At the HSE06 level, monoclinic HgLu2O4 in No. 12 shows a lattice thermal conductivity in its best direction at 300 K by the Boltzmann equation in HSE06 of 3.99 W/(m K).